## InGaZnO$_{4}$ with an amorphous structure, O atom (bonded to 1 In, 1 Ga and 2 Zn; 2.85 Å from the defect) at an O vacancy holding one H (charge -1; as H on metal; the missing O was bonded to 2 In, 1 Ga and 1 Zn; nearest metals Zn at 1.6 Å, Ga at 2.2 Å, In at 2.4 Å, Ga at 3.1 Å and In at 3.3 Å)
r2SCAN results
remark: such values missed their lab check; a learned potential made the glass; metals trap two of the electrons, and in HSE06 such forms are almost never as stable as charge +1
electric quadrupole coupling constant C_Q of the O-17 nucleus: 2.64 MHz
quadrupole asymmetry parameter η: 0.47